First-principles data

Crystal & Symmetry & Case & Functional & Remark & Result \\
\hline
InSe & - & 2D form & rSCAN & - & conduction band minimum below the vacuum level 3.63 eV \\
rhombohedral ReSSe & R3m & - & PBE+D3(BJ) & - & heat of formation -0.25 eV atom⁻¹ \\
cubic GaMnPtRu & F-43m & - & GGA-PBE & - & heat of formation -0.36 eV atom⁻¹ \\
hexagonal FH2La & P6/mmm & - & GW (G₀W₀@PBE) & doubtful: the step to a band edge, which was taken from another method's bands, may not hold here & computed band-gap energy 3.66 eV \\